First-principles data

NiAl(110) (clean surface), surface Ni atom (bonded to 6 Al and 4 Ni, and to Cl of the adsorbate; 0.1 Å below the adsorbate-free surface's top heavy atom; one of 4 alike) beside reacted PCl3 (split into P (on Al and Ni) and 3 × Cl (on Al and Ni)), 1.08 nm⁻² coverage by r2SCAN+rVV10 (remark: other products may be lower) → smallest bond length d(Ni–Al) 2.41 Å, distance from Ni to its farthest bonded Al neighbor 2.53 Å, d_min(Ni–Ni) 2.76 Å, largest bonded Ni–Ni distance 2.99 Å, distance from surface Ni to the bonded Cl atom of the adsorbate 2.42 Å